Simulation summary

Pb4CdS5(0 0 1) in I4/m, thickness t = 8.8 Å by r²SCAN+rVV10 -> VBM depth below vacuum 4.78 eV
BaSr2Mg2In2 in R-3m by PBEsol (remark: without LO-TO splitting) -> top zone-centre optical mode 209 cm⁻¹
berndtite (stannic sulfide) in P-3m1, free-standing 2D crystal, 5 monolayers by r²SCAN+D3(BJ) -> electron affinity χ 5.16 eV; vs measured: SnS2 (P-3m1): electron affinity 4.16 eV (single crystal, 300 K, slight surface contamination, possible band bending, XPS and IPES)
Tl2ZrSe3 in P2_1/m, point defect V_Se^× (3-fold site), 24 atoms per supercell, pure elements as reference by r2SCAN -> ΔEf 3.55 eV